First-principles data

According to r2SCAN+rVV10 on rev-vdW-DF2 geometries, an ordered monolayer of the carboxylic acid C5H10O2 (R-COOH → RCOO* + ½ H2, R = butyl) on clean Nb(110) single-crystal surface (areal density 4.34 nm⁻², 1-molecule supercell) (remark: not checked against measurements; a carboxylate has bent over, and binds through its carbon too) has a reaction energy per molecule (from the uncoated surface and the gas, negative if favourable) of -3.71 eV. According to r2SCAN, a Si–Ge defect pair (Si_{Al}–Ge_{Al}) in 2H-AlN (charge 0, atom: Si with 4 N at 1.70 to 1.80 Å, part of the defect) has a Bader charge of Si (ground state) of 3.04 e. At the HSE06 level, Sc on Ga's site next to interstitial N in wurtzite GaN [P63mc] (charge +2, spin 1/2, about Cs symmetry, nucleus: N with 1 N at 1.18 Å, 1 Ga at 2.04 Å and 1 Sc at 2.37 Å, part of the defect and with the most spin, mean of 2 alike) shows a net p spin on the atom (in its PAW sphere) of 0.246 electrons. At the r2SCAN level, Zn2SnO4 (P4122) with W on 6.25% of the Sn sites (7.7×10²⁰ cm⁻³) (periodic array of neutral dopants, at the undoped r2SCAN lattice, no spin-orbit coupling) (remark: not checked against measurements; dopant states pin the Fermi level, so the carrier count is an estimate) shows a shift of the valence band edge on doping (aligned at the host's cores) of -0.034 eV, a spectral weight kept by the valence band edge of 96 %, a share of the valence band edge on W of 0.0 %, a spin splitting of the valence band edge (minority minus majority) of 0.003 eV, a shift of the conduction band edge on doping (aligned at the host's cores) of 0.022 eV and a spectral weight kept by the conduction band edge of 77 %. At the RPBE on r2SCAN+rVV10 geometries level, single Re atom on freestanding 1T-HfS2 monolayer with one S vacancy in the top S layer (remark: not checked against measurements) shows a barrier to pass through the sheet from where it lands (from above) of 1.61 eV and a barrier to pass through the sheet from where it lands (from below) of 1.92 eV. At the PBEsol on HSE06 geometries level, Mn in an interstitial position in zinc-blende SiGe (an ordered alloy, charge 0, spin 3/2, about C3v symmetry, nucleus: Ge with 4 Si at 2.40 to 2.48 Å and 1 Mn at 2.77 Å, 2.77 Å from the atom with the most spin, mean of 3 alike) (remark: the ground state is unsure) shows a net spin on the atom (in its Voronoi cell) of 0.016 electrons. According to r2SCAN, an O atom (bonded to 1 Ga and 3 Zn; 3.81 Å from the defect) at interstitial H (charge +1; as a hydroxyl; nearest metals Zn at 2.5 Å, Ga at 2.5 Å, Zn at 2.5 Å, Zn at 2.6 Å and Zn at 2.7 Å) in amorphous Ga-Zn-O with Ga:Zn = 1:5 (remark: such values missed their lab check; a learned potential made the glass) has a quadrupole coupling C_Q of ¹⁷O of -2.89 MHz and a field-gradient asymmetry η of 0.38. At the HSE06 level, vacant O site near the junction of SiO2 with the (001) surface of Si (Si side of interface 1, d = 0.3 Å) (remark: one site in one model; a metastable level; includes a wider rearrangement of the stack; its rebonding leaves an atom further out short of a bond; this method missed its lab check) shows a transition level above valence band of Si (+2/+1) of 0.07 eV. At the r2SCAN level, near-interface In_Hf in an a-HfO2/a-InGa3Zn2O8 stack (5.7 Å from interface 1 in a-HfO2, coordinated by 7 O) (remark: one site in one model; involves a charge at which the stack's own anions bond to each other; the same calculation in HSE06 missed its lab check) shows an effective correlation energy U (charge 0) of -0.38 eV. According to B3LYP-D4/C-PCM, the first transition state in the aqueous oxidation of the Zn-S bond of Zn(OH)(H2O)2-SH (a cluster model of ZnS) by Br2 (3 further explicit waters, etchant at 1 mol/L, multistep oxidation; at this point: S-Br forms) has a Zn-S distance (bond to the leaving group) of 2.287 Å and a magnitude of the imaginary frequency of 81 cm-1. At the r2SCAN+rVV10 level, substitutional vanadium on the Cd site in Mg3CdTe4 [P-43m, cubic] (ordered alloy) shows a unpaired electrons (charge +1) of 2, a unpaired electrons (charge 0) of 3, a local moment on the V atom (charge +1, in its PAW sphere) of 2.02 μB and a local moment on the V atom (charge 0, in its PAW sphere) of 2.58 μB. At the PBEsol level, AlP [F-43m, cubic] ([111] tensile deformation with full transverse and shear relaxation) (remark: not checked against measurements) shows an engineering tensile strain at the peak stress of 17.5 %. According to r2SCAN ΔSCF on HSE06 geometries, an Al atom (bonded to 5 O at 1.71 to 2.10 Å; 3.3 Å from the defect's centre; 0.9 Å into the amorphous Al2O3 from the interface) at an O vacancy with added F (charge +1; 0.1 Å into the amorphous Al2O3 from the interface) in a stack of a-HfO2/a-Al2O3 stack (remark: atoms' shifts narrowly missed their lab check; one small model of the interface; includes a wider rearrangement of the stack; atoms move off their sites; the frozen core made Al's shifts 12% off in test molecules) has a core-level Al 2p binding-energy shift (relative to the same atom without the defect) of 0.08 eV. According to HSE06 on r2SCAN geometries, an O atom (bonded to 2 In and 1 Ga; 3.55 Å from the defect) at an O vacancy (charge +2; the missing O was bonded to 1 In and 3 Ga; nearest metals Ga at 2.2 Å, Ga at 2.3 Å, Ga at 2.3 Å, In at 2.7 Å and Ga at 3.0 Å) in amorphous In-Ga oxide (In:Ga = 1:1) (remark: such values missed their lab check; a learned potential made the glass) has a quadrupole coupling C_Q of ¹⁷O of 5.76 MHz. At the DD-RSH-CAM level, K on Y's site in YAG (Y3Al5O12) [Ia-3d] shows a distance from the K atom to its nearest neighbour, O (charge -2) of 2.49 Å and a displacement of the K atom from the lattice site (charge -2) of 0.00 Å. At the r2SCAN ΔSCF on r2SCAN+rVV10 geometries level, a Zn atom (bonded to 3 Pt of the surface) of the adsorbed product of the step ZnEt* → Zn* + Et* (earlier: ZnEt2 dissociates at its bond to Et) on uncovered (111) face of platinum (at a coverage of 0.94/nm²) (remark: its lab check passed, but had no case like this; the program warned about the relaxation's electronic state; its calibration, in a metal, may not carry over; the product may have lower forms) shows a core-level Zn 2p3/2 binding energy (from the Fermi level, calibrated to one measured line) of 1020.86 eV. At the LAK ΔSCF on r2SCAN geometries level, an O atom (of a hydroxyl; neighbours Ga at 1.84 Å (which has 4 O), In at 2.10 Å (6 O); H at 0.987 Å; 0.99 Å from the defect) at interstitial H (charge -1; as a hydroxyl; nearest metals Ga at 2.2 Å, In at 2.6 Å, Ga at 2.8 Å, Ga at 2.8 Å and Ga at 3.1 Å) in amorphous In-Ga-O with In:Ga = 1:5 (remark: a learned potential made the glass; metals trap two of the electrons, and in HSE06 such forms are almost never as stable as charge +1; includes a lasting rearrangement of the glass; without the cell's charged background, about 0.2 eV higher per unit of positive charge) shows a core-level O 1s binding-energy shift (relative to its element's mean in the defect-free film) of 0.63 eV. At the HSE06 level, a Sc–Sc defect pair (Sc_{Mg}–Sc_{Mg}) in periclase (MgO) (charge 0, spin 1, about D2h symmetry, nucleus: O with 5 Mg at 2.06 to 2.13 Å and 1 Sc at 2.17 Å, 2.17 Å from the atom with the most spin, mean of 4 alike) shows a net p spin on the atom (in its PAW sphere) of 0.006 electrons. At the harmonic transition-state theory on r2SCAN+rVV10//rev-vdW-DF2 level, the reaction Rh(cod)(Cp)* → Rh(cyclo[CCHCHCHCH])(cod)* + H* on Rh(111) precovered with 7.6 O per nm² (1.57 nm² cell, cod: 1,5-cyclooctadiene) (remark: the same calculation in rev-vdW-DF2 missed its lab check on clean surfaces' barriers; the layer rearranges into a higher form than its reference, and a lower one may exist; the layer has a lower arrangement that the search missed; the search may have missed a lower arrangement of the layer; the slab's lower magnetic state isn't used; may be too fast, as any rise to the separated fragments isn't counted) shows a log10 of the forward rate constant in s⁻¹ (200 °C) of 8.6, a log10 of the forward rate constant in s⁻¹ (300 °C) of 9.4 and a log10 of the forward rate constant in s⁻¹ (400 °C) of 9.9. According to LAK with a full core hole on r2SCAN geometries, an O atom (neighbours Ga at 1.89 Å (which has 3 O), Zn at 1.93 Å (4 O), In at 2.11 Å (5 O); 3.18 Å from the defect) at an O vacancy (charge 0; the missing O was bonded to 2 In, 1 Ga and 1 Zn; nearest metals Zn at 1.7 Å, Ga at 1.7 Å, In at 2.6 Å, In at 3.0 Å and In at 3.7 Å) in a-In–Ga–Zn–O with cation ratio In:Ga:Zn = 3:2:1 (broadening = 1 eV, energy calibrated to expt. ZnO peak) (remark: not checked against measurements; a learned potential made the glass) has a peak cross-section of the O K-edge absorption (1st of 5 peaks) of 0.70 Mb, a peak cross-section of the O K-edge absorption (2nd of 5 peaks) of 0.67 Mb, a peak cross-section of the O K-edge absorption (3rd of 5 peaks) of 0.68 Mb, a peak cross-section of the O K-edge absorption (4th of 5 peaks) of 0.69 Mb and a peak cross-section of the O K-edge absorption (5th of 5 peaks) of 0.43 Mb. According to r2SCAN+rVV10, the ligand transfer F* + SOCl2 → Cl* + SOFCl, which hands Cl to a top Si atom (originally bonded to 3 N and 1 F) on β-phase Si3N4(0001) with surface densities of 6.0 nm⁻² for fluorine and 6.0 nm⁻² for NH (1.50 nm² supercell) has a Bader charge of the reacting Si atom at the transition state of 3.14 e, a Bader charge of the reacting F atom at the transition state of -0.69 e, a Bader charge of the reacting S atom at the transition state of 2.01 e and a Bader charge of the reacting Cl atom at the transition state of -0.60 e. At the HSE06 on r2SCAN geometries level, an O atom (bonded to 4 Zn; 3.13 Å from the defect) at an O vacancy (charge 0; the missing O was bonded to 1 In and 3 Zn; nearest metals Zn at 1.6 Å, In at 1.6 Å, Zn at 2.2 Å, Zn at 2.8 Å and In at 3.3 Å) in amorphous In-Zn oxide (In:Zn = 1:2) (remark: such values missed their lab check; a learned potential made the glass; it may ionize in a larger cell) shows a quadrupole coupling C_Q of ¹⁷O of -2.51 MHz. At the r2SCAN level, an O atom (bonded to 1 Ga and 2 Zn; 3.15 Å from the defect) at an O vacancy holding one H (charge +1; as H on metal; the missing O was bonded to 2 Ga and 1 Zn; nearest metals Ga at 1.7 Å, Zn at 3.0 Å, Ga at 3.0 Å, Ga at 3.2 Å and Ga at 3.5 Å) in amorphous Ga-Zn-O with Ga:Zn = 2:1 (remark: such values missed their lab check; a learned potential made the glass; includes a lasting rearrangement of the glass) shows a quadrupole coupling C_Q of ¹⁷O of 5.71 MHz and a field-gradient asymmetry η of 0.53. According to r2SCAN with half a core hole, an O atom (neighbours Ga at 1.88 Å (which has 5 O), Zn at 2.08 Å (4 O), Zn at 2.10 Å (5 O), In at 2.15 Å (5 O)) in a-In–Ga–Zn–O with cation ratio In:Ga:Zn = 2:1:1 (quenched, defect-free, sample ID 7, 1 eV broadening applied, energy calibrant: measured ZnO peak) (remark: not checked against measurements; a learned potential made the glass) has a peak cross-section of the O K-edge absorption (1st of 3 peaks) of 1.04 Mb, a peak cross-section of the O K-edge absorption (2nd of 3 peaks) of 0.94 Mb and a peak cross-section of the O K-edge absorption (3rd of 3 peaks) of 0.66 Mb. According to HSE06, an Al vacancy in rhombohedral LaAlO3 [R-3c, rhombohedral] (total magnetic moment 1 μB for q = 0 and 0 μB for q = -1) (remark: the same atoms are lower as another defect; one charge is never the lowest (negative U)) has a mass-weighted displacement ΔQ between the charge states (0/-1) of 4.46 amu^½ Å and a largest displacement of an atom between the charge states (0/-1) of 0.51 Å. At the PW6B95-D3(BJ)//ωB97X-D3(BJ) level, gas-phase ligand exchange between WH2Br3 and AlH3 to form WH3Br2 and AlH2Br (remark: not checked against measurements; the saddle lies below the separated products; strong spin-orbit coupling is left out) shows an activation enthalpy at 298 K (from separated reactants, doublet path) of -113.1 kJ/mol. At the r2SCAN+rVV10 level, the etch step Br2(g) → Br (on a further Si) + Br (on a further Si), with the surface's Si-Si parted, and Si-H formed (the first reaction of Br2 near the Si-Si back bond of (*Si)SiBr3; once the site has reacted with 2 HBr) on dimerized Si(100)-(2×1) with one terminal Si-H bond per dimer atom (cell area 1.18 nm²) shows a change in the cell's outward dipole (at the transition state, from the surface before the step) of -0.65 e Å and a change in the cell's outward dipole (with the products adsorbed, from the surface before the step) of -0.19 e Å. At the PBEsol on r2SCAN geometries level, an extra Ca atom in amorphous ZrO2 (charge +2, Fermi level at mid-gap, mean over cells' lowest sites) (remark: not checked against measurements; a learned potential made the glass) shows a solution energy (against bulk Ca) of -4.63 eV and a solution energy (against a free Ca atom) of -6.74 eV. According to harmonic transition-state theory on RPBE//rev-vdW-DF2, the ligand-loss step Al(dmap)Cl2* → AlCl2* + dmap* on the Al-terminated (100) facet of NiAl (dmap: 1-dimethylamino-2-propoxide) (remark: only an estimate, as no saddle converged; further bonds break past the saddle) has a log10 of the forward rate constant in s⁻¹ (200 °C) of 2.4, a log10 of the forward rate constant in s⁻¹ (300 °C) of 4.5, a log10 of the forward rate constant in s⁻¹ (400 °C) of 6.0, a log10 of the backward rate constant in s⁻¹ (300 °C, per site at unit coverages) of 4.0 and a log10 of the reaction probability per collision from the gas (300 °C) of -5.7. At the PBEsol ΔSCF on r2SCAN geometries level, an O atom (bonded to 1 W at 2.03 Å and 2 Zr at 2.12 to 2.15 Å; 3.1 Å from the defect's centre; 2.2 Å into the orthorhombic Hf0.5Zr0.5O2 from the electrode's outer plane that the polarization points towards) at N on O's site (in the electrode's outer plane that the polarization points towards) in a stack of orthorhombic Hf0.5Zr0.5O2 capacitor with W(001) electrodes and 6.0 excess oxygen atoms per nm² (remark: atoms' shifts narrowly missed their lab check; one small model of the interface; the stack has a lower, rebuilt form; includes a wider rearrangement of the stack; atoms move off their sites; the oxide's binding energies are probably too high) shows a core-level O 1s binding energy (from the Fermi level, calibrated to one measured line) of 530.80 eV. According to optB88-vdW on rev-vdW-DF2 geometries, an ordered monolayer of the carboxylic acid C9H18O2 (R-COOH → RCOO* + ½ H2, R = octyl) on uncoated W2N(001) in the tetragonal β-Mo2N structure type (areal density 5.46 nm⁻², 1-molecule supercell) (remark: not checked against measurements; the uncoated surface has a lower, rebuilt form) has a reaction energy per molecule (from the uncoated surface and the gas, negative if favourable) of -3.82 eV. At the HSE06 ΔSCF on r2SCAN geometries level, a H–vacancy defect pair (H_{i}–V_{Ga}) in zinc-blende GaP (charge -2, atom: Ga with 4 P at 2.31 to 2.39 Å, 3.8 Å from the defect) (remark: such values missed their lab check, which had only other elements; one k-point can split like atoms by about 0.3 eV) shows a core-level Ga 2p binding-energy shift (relative to the perfect crystal) of -0.77 eV.